At the r²SCAN level, hexagonal cesium iridium bromide (Cs₃Ir₂Br₉) (#194) (element: Cs) shows a r²SCAN minimum phonon wavenumber (q = 0 optical modes and cell-doubling modes) of 8 cm-1.
According to r²SCAN, hexagonal rubidium silver oxide (Rb₃AgO) (#194) (element: Ag) has a r²SCAN minimum phonon wavenumber (q = 0 optical modes and cell-doubling modes) of 6 cm-1.